{"formula": "monoclinic In2Li2SiSe6", "sg": "No. 9", "case": "substitutional Al on the Si site, at the defect's most favorable μ limit", "xc": "r²SCAN+rVV10 with HSE06 band edges", "E_form (EF at midgap) [eV]": 0.61}
{"formula": "monoclinic lanthanum oxyorthosilicate(10-2) surface", "case": "O-terminated, with O and O beneath, from the bulk band edges", "xc": "HSE06", "E_vac − E_CBM [eV]": 1.3}
{"formula": "tetragonal Ag2CaO4", "sg": "No. 88", "case": "interstitial H atom, in equilibrium with the host's decomposition products", "xc": "r²SCAN with HSE06 band edges", "remark": "further charges may be stable", "E_form (EF at midgap) [eV]": 0.46}
{"formula": "wurtzite ZnO", "sg": "P63mc", "case": "Ag on Zn's site next to a vacancy of Zn", "xc": "HSE06", "triple acceptor level (2-/3-) above Ev [eV]": 2.36, "triple acceptor level (2-/3-) below Ec [eV]": 0.18}
{"formula": "chalcopyrite cadmium silicon phosphide", "case": "substitutional Al on the Si site, at the defect's most favorable μ limit", "xc": "r²SCAN with HSE06 band edges", "remark": "further charges may be stable", "E_form (EF at midgap) [eV]": 0.24}
{"formula": "monoclinic NiSc3Si3(010) surface", "sg": "No. 12", "case": "NiSc3Si3-terminated, with NiSc3Si3 beneath", "xc": "r2SCAN", "vacuum work function [eV]": 4.0}
{"formula": "monoclinic antimony pentoxide(20-1) surface", "sg": "No. 15", "case": "terminated by O (out of 3 O), with a half layer of Sb, O, 2 O (out of 3 O) and O beneath, from the bulk band edges", "xc": "r2SCAN", "remark": "The electron affinity lies outside the usual range, so it may be wrong", "E_vac − E_CBM [eV]": 9.1}
{"formula": "tetragonal CuSrSeF(101) surface", "sg": "No. 129", "case": "Se-terminated, with CuF beneath, from the bulk band edges", "xc": "r2SCAN", "E_vac − E_VBM [eV]": 4.3}